DFT results

[NbO(C₂O₄)(OH)₂(H₂O)]⁻ in aqueous solution, octahedral, singlet, ligand bound by 2 carboxyl O; ligand, in any protonation state: oxalate | B3LYP-D4/C-PCM with 12 explicit outer waters | Nb–O(ligand carboxyl) bond distance (mean) 2.143 angstrom | average Nb–O distance to the oxo ligands 1.742 angstrom | average Nb–OH bond length 1.952 angstrom | average niobium–water bond length 2.351 angstrom | number of hydrogen bonds donated to outer-sphere water molecules 4 | number of hydrogen bonds donated to the solute by outer-shell water molecules 7